Calculated properties

D019 Co$_3$W
functional: DFT-PBEsol
formation energy: -0.1 eV/atom

NaAg2SbTe4 (I-42m)
functional: DFT-PBEsol
formation energy: -0.1 eV/atom

InAlPCl (R3m)
functional: r2SCAN+D3(BJ)
remark: doubtful: it includes the strain energy of another functional's geometry
formation energy: -0.6 eV/atom

In2Ga3Sb5 (R3m)
functional: WC
remark: doubtful: it includes the strain energy of another functional's geometry
formation energy: -0.1 eV/atom

orthorhombic Mg$_5$S$_3$SeTe (Imm2)
functional: DFT-r2SCAN
formation energy: -1.5 eV/atom

monoclinic Li$_5$In$_3$O$_4$ (C2/m)
functional: PBE+D3(BJ)
remark: doubtful: it includes the strain energy of another functional's geometry
formation energy: -1.2 eV/atom

tetragonal Ga$_{10}$Pt$_3$Gd$_2$ (P4/mbm)
functional: PBE+U
formation energy: -0.5 eV/atom

MgZn2O3 (P3m1), P3m1 order with 17% unlike pairs
functional: DFT-PBEsol
formation energy: -1.9 eV/atom